Q: What does PBEsol give for Mo substituting for Mn in ScMnPt2 (P4/mmm) (1 in 8)?
A: The density of states within about 0.4 eV of the Fermi level is 0.643 states/eV per atom, the spin polarisation near the Fermi level is -32.02 % and the largest spin moment on one atom is 3.698 μB.

Q: What does r2SCAN+rVV10 give for HfTa3Mn8 (P3m1) (remark: doubtful: the cells may be in different spin or electronic states, so their differences needn't come from the stated change)?
A: The density of states within about 0.4 eV of the Fermi level is 0.891 states/eV per atom and the spin polarisation near the Fermi level is -2.98 %.

Q: What does r2SCAN give for a Sn substitutional on Si in Pt3SrSi2 (P6/mmm) (1 in 12)?
A: The density of states within about 0.4 eV of the Fermi level is 0.460 states/eV per atom.

Q: What does LDA give for a neutral interstitial C atom in A15 Mo3Ge (32-atom cell)?
A: The density of states within about 0.4 eV of the Fermi level is 0.513 states/eV per atom.

Q: What does PBEsol give for a neutral Hf-on-Te antisite in Hf6PtTe2 (P31m) (27-atom cell)?
A: The density of states within about 0.4 eV of the Fermi level is 0.698 states/eV per atom.

Task: estimate the v2-sregTM result for CoPt2Cu4 (P1).
Answer: density of states within about 0.4 eV of the Fermi level 0.547 states/eV per atom, spin polarisation near the Fermi level -37.99 % and largest spin moment on one atom 1.883 μB

Q: What does HSE06 give for Pt12Mg3Ge (P4/mmm)?
A: The density of states within about 0.4 eV of the Fermi level is 0.559 states/eV per atom.

Task: estimate the HSE06 result for Ga3Zn4AgSr2 (P-4m2).
Answer: density of states within about 0.4 eV of the Fermi level 0.345 states/eV per atom

Task: estimate the HISS result for Ti2MgC (P63/mmc).
Answer: density of states within about 0.4 eV of the Fermi level 0.464 states/eV per atom

Task: estimate the r2SCAN result for Fe5Mn3Nb8 (Pm-3m).
Answer: density of states within about 0.4 eV of the Fermi level 0.717 states/eV per atom, spin polarisation near the Fermi level 31.33 %, largest spin moment on one atom 1.908 μB and energy of mixing from NbMn and NbFe in the Pm-3m structure 14.80 meV/atom

Task: estimate the LDA result for an Ag substitutional on Rh in AlZnRhIr (F-43m) (1 in 8).
Answer: density of states within about 0.4 eV of the Fermi level 0.270 states/eV per atom

Task: estimate the HISS result for a N substitutional on C (site 2 of 3) in Al2VTi4C3 (R3m) (1 in 12).
Answer: density of states within about 0.4 eV of the Fermi level 0.271 states/eV per atom

Task: estimate the r2SCAN result for CuPt3Ba2Ge4 (C222).
Answer: density of states within about 0.4 eV of the Fermi level 0.479 states/eV per atom

Q: What does BEEF-vdW give for a Nb substitutional on Ta in Co9MoWTa (R3m) (1 in 4)?
A: The density of states within about 0.4 eV of the Fermi level is 0.991 states/eV per atom.

Task: estimate the PBEsol result for the neutral Ta vacancy (site 2 of 3) in TiNb2Ta3C6 (P1) (24-atom cell) (remark: doubtful: it relaxed to a cell whose proportions differ from the given one's by over 8%).
Answer: density of states within about 0.4 eV of the Fermi level 0.283 states/eV per atom

Task: estimate the r2SCAN result for GaAu6Mg5 (C2/m) (remark: doubtful).
Answer: density of states within about 0.4 eV of the Fermi level 0.312 states/eV per atom

Q: What does HSE06+D3(BJ) give for PdPt5Te12 (C2/m)?
A: The density of states within about 0.4 eV of the Fermi level is 0.284 states/eV per atom.

Task: estimate the HISS result for the neutral Ta vacancy (next to 8 Ir and 4 Ta) in Ir5Ta3 (Cmmm) (32-atom cell).
Answer: density of states within about 0.4 eV of the Fermi level 0.387 states/eV per atom

Q: What does PBEsol give for CrFe2Pd8 (C2/m) (remark: not the ground state)?
A: The density of states within about 0.4 eV of the Fermi level is 1.076 states/eV per atom, the spin polarisation near the Fermi level is -0.67 %, the shear modulus (Hill average) is 69.41 GPa, the Young's modulus (Hill average) is 185.1 GPa, the largest spin moment on one atom is 3.211 μB and the Poisson's ratio (Hill average) is 0.334.

Q: What does r2SCAN+SOC give for Sc3Se (P1)?
A: The density of states within about 0.4 eV of the Fermi level is 1.092 states/eV per atom.

Task: estimate the r2SCAN result for CrCu4Se4 (I-42m).
Answer: density of states within about 0.4 eV of the Fermi level 0.449 states/eV per atom, spin polarisation near the Fermi level 65.65 % and largest spin moment on one atom 2.910 μB

Task: estimate the PBEsol result for a Mg substitutional on Al in Cr3Si-type AlNb3 (1 in 16).
Answer: density of states within about 0.4 eV of the Fermi level 1.244 states/eV per atom

Q: What does LDA give for a Zr substitutional on W (next to 4 Ag, 4 Al and 4 Cu) in Al3CuAg2W2 (P4mm) (1 in 8)?
A: The density of states within about 0.4 eV of the Fermi level is 0.626 states/eV per atom.

Q: What does PBEsol+U give for the neutral O vacancy in NpOSe (P4/nmm) (24-atom cell)?
A: The density of states within about 0.4 eV of the Fermi level is 0.275 states/eV per atom, the spin polarisation near the Fermi level is 58.74 %, the net spin moment of the cell is 26.1 μB and the largest spin moment on one atom is 3.073 μB.

Task: estimate the HSE06 result for RuCu3Al6 (P3m1).
Answer: density of states within about 0.4 eV of the Fermi level 0.180 states/eV per atom

Q: What does PBEsol give for a Ti substitutional on Hf in HfScN2 (P4/mmm) (1 in 8)?
A: The density of states within about 0.4 eV of the Fermi level is 0.232 states/eV per atom.

Task: estimate the HSE06 result for a Sc substitutional on Y in Sn3Rh9Y3Si2 (P-62m) (1 in 6).
Answer: density of states within about 0.4 eV of the Fermi level 0.194 states/eV per atom

Q: What does r2SCAN+SOC give for Zn3La4Si5 (P-6m2)?
A: The density of states within about 0.4 eV of the Fermi level is 0.433 states/eV per atom.

Q: What does optB88-vdW give for SnAl4Y (F-43m)?
A: The density of states within about 0.4 eV of the Fermi level is 0.584 states/eV per atom.

Task: estimate the GAM result for a neutral Xe interstitial in CaScSb (P4/nmm) (24-atom cell).
Answer: density of states within about 0.4 eV of the Fermi level 0.925 states/eV per atom

Q: What does r2SCAN give for a C substitutional on N (next to 5 Hf and 1 Zr) in Zr2Hf3N4 (C2/m) (12.5% C)?
A: The density of states within about 0.4 eV of the Fermi level is 0.370 states/eV per atom.

Task: estimate the PBEsol result for a Ti substitutional on Mo (next to 4 Mo and 4 Nb) in Mo5Nb7 (Cmmm) (1 in 10).
Answer: density of states within about 0.4 eV of the Fermi level 0.935 states/eV per atom